Formula; System; Functional; Remark; out-of-plane IR intensity per cell [km/mol]
OH-terminated α-cristobalite SiO2(101) with 4.9 single Si-OH groups per nm²; "band of the antisymmetric C-H stretch of CH2 bonded to two C (mixed with the antisymmetric C-H stretch of CH2 bonded to C and Si; one mode per cell) at the reacting site after the step O-H* + Si(nPr)Cl3 → O-Si(nPr)Cl2* + HCl, simulation cell of 1.6 nm²"; r2SCAN+rVV10; "not checked against measurements; the product may have lower forms"; 1.5